First-principles data

At the r2SCAN level, YAsTe (P4/nmm) shows a mean density of states in a window of roughly ±0.2 eV centred on E$_F$ of 0.337 states/eV per atom. According to LDA, monoclinic Sn$_2$TiSe$_4$Te$_2$ (C2/m) (at 6 GPa) has a mean density of states in a window of roughly ±0.2 eV centred on E$_F$ of 0.405 states/eV per atom. At the PBEsol level, orthorhombic W$_2$Ru$_5$Cu (Amm2) shows a mean density of states in a window of roughly ±0.2 eV centred on E$_F$ of 0.793 states/eV per atom, a VRH shear modulus G of 154.8 GPa, a polycrystalline Young's modulus (Hill) of 399.9 GPa, a ν$_H$ of 0.292, a longitudinal sound velocity v$_l$ (polycrystalline) of 6.081 km/s and a polycrystalline transverse sound velocity of 3.296 km/s. According to PBEsol, tetragonal AgZn$_3$ (I4/mmm) (on the lattice of PdZn3) has a mean density of states in a window of roughly ±0.2 eV centred on E$_F$ of 0.248 states/eV per atom, a direction-averaged ω$_p$ of 9.002 eV, an ab-plane unscreened plasma frequency of 9.218 eV, an intraband plasma frequency ω$_p$ (E ∥ c) of 8.555 eV, a directionally averaged resistivity–mean free path product of 8.676 10⁻¹⁶ Ω m² and a basal-plane resistivity scaling figure of merit (ρ$_{0λ}$) of 8.450 10⁻¹⁶ Ω m². According to LDA, orthorhombic MoAu (Cmme) (on the lattice of NbAu) (remark: doubtful) has a mean density of states in a window of roughly ±0.2 eV centred on E$_F$ of 0.851 states/eV per atom. According to GAM, orthorhombic VCrB$_2$ (Amm2) (at 5 GPa) has a mean density of states in a window of roughly ±0.2 eV centred on E$_F$ of 0.525 states/eV per atom and an average Fermi velocity of 3.619 10⁵ m/s. According to PBEsol, orthorhombic Zr$_2$Ni$_2$Sn (Cmmm) has a mean density of states in a window of roughly ±0.2 eV centred on E$_F$ of 0.632 states/eV per atom, a VRH shear modulus G of 60.83 GPa, a polycrystalline Young's modulus (Hill) of 158.2 GPa, a ν$_H$ of 0.301, a longitudinal sound velocity v$_l$ (polycrystalline) of 5.131 km/s and a polycrystalline transverse sound velocity of 2.739 km/s. According to r2SCAN, orthorhombic HfAl$_2$ (Cmmm) has a mean density of states in a window of roughly ±0.2 eV centred on E$_F$ of 0.293 states/eV per atom. At the SCAN+rVV10 level, orthorhombic Zr$_2$WSi$_6$ (C222) (on the lattice of Ta2WSi6) shows a mean density of states in a window of roughly ±0.2 eV centred on E$_F$ of 0.214 states/eV per atom. According to LDA, tetragonal AgGaAl$_5$ (P4/mmm) (remark: doubtful) has a mean density of states in a window of roughly ±0.2 eV centred on E$_F$ of 0.372 states/eV per atom. According to HSE06, tetragonal Y$_2$PtAg (P4/mmm) has a mean density of states in a window of roughly ±0.2 eV centred on E$_F$ of 0.560 states/eV per atom and an average Fermi velocity of 6.870 10⁵ m/s. At the HSE06 level, SnGeAs2 (I-42d) (on the lattice of ZnGeAs2) shows a mean density of states in a window of roughly ±0.2 eV centred on E$_F$ of 0.698 states/eV per atom.